Crystal & Symmetry & Method & Magnitude of the Ni spin magnetic moment with spin-orbit coupling [μB] \\
\hline
BiNiO3 & P21/m & r²SCAN+U & 1.65 \\